Simulation summary

β-SeO2 (Pmc21), As substituting for Se (site 1 of 2), 1 in 8 by r²SCAN+rVV10 → lattice constant a 5.095 Å, lattice constant b 4.461 Å, lattice constant c 7.356 Å, mean distance from the doped site to its 3 nearest neighbours 1.759 Å, change in volume per atom 0.011 %
triclinic ordered YAgSTe<sub>0.5</sub>Se<sub>0.5</sub> (P1) by DFT-LDA → calculated band gap 0.66 eV
monoclinic Ba<sub>2</sub>InTe<sub>4</sub> (P2<sub>1</sub>/m), Ba-site La (LaBa) (11-fold site), 1 in every 8 substituted by DFT (PBEsol) (remark: doubtful) → substitution energy 0.43 eV
tetragonal ordered Cd<sub>0.5</sub>Zn<sub>0.5</sub>O (I-42d), neutral Zn vacancy (VZn), supercell of 32 atoms by DFT (PBEsol) (remark: doubtful: the moment doesn't fit the electron count, so bands are partly filled on this k-mesh) → net spin moment of the cell 1.779 μB, largest spin moment on one atom 0.251 μB
YBr3 (R-3), sheet, 1 layer by r²SCAN+D3(BJ) → electron affinity 3.30 eV
WPt8 (I4/mmm), (001) surface, 3.9 Å film by DFT (r2SCAN) → calculated band gap 0.00 eV
monoclinic Sr<sub>5</sub>SnSe<sub>6</sub> (C2/m), (010) face, t<sub>film</sub> = 19.6 Å by hybrid DFT (HSE06) → ionization energy 3.86 eV
monoclinic Ni<sub>3</sub>PdAu<sub>3</sub>In<sub>2</sub> (Cm) by DFT (PBEsol) → bulk modulus 166 GPa
PdAu2 (R-3m), (10-11) surface, 13.5 Å film by AM05 (remark: doubtful: it includes the strain energy of another functional's geometry) → surface energy 1.64 J/m²
cubic HfPo (Fm-3m), (001) face, t<sub>film</sub> = 5.9 Å by DFT (r2SCAN) → mean distance to the nearest neighbour 2.983 Å, distance between the film's outermost nuclei 4.279 Å, shortest distance between two atoms 2.983 Å
hexagonal niobium ditelluride (P-6m2), sheet, 1 monolayer by rVV10 → cleavage energy 0.53 J/m²
hexagonal ZrPtZn (P-62m) by DFT (PBEsol) → volume 17.0 Å³ per atom
In6TiGa11Sb18 (P1) by DFT (r2SCAN) → calculated widest gap near the Fermi level 0.269 eV, calculated gap between filled and empty levels 0.269 eV
K4Hf5O12 (P-3m1), neutral O vacancy (3-fold site), 42-atom cell by hybrid DFT (HSE06) → calculated widest gap near the Fermi level 2.060 eV, calculated gap between filled and empty levels 1.953 eV
orthorhombic Sc<sub>4</sub>O (Cmce), (110) face, t<sub>film</sub> = 11.2 Å by DFT (r2SCAN) → work function 2.91 eV
hexagonal Sc<sub>3</sub>Ir<sub>2</sub>In<sub>3</sub> (P-62m), neutral Sc on the Ir site (ScIr), supercell of 24 atoms by DFT (r2SCAN) → density of states within about 0.4 eV of the Fermi level 0.559 states/eV per atom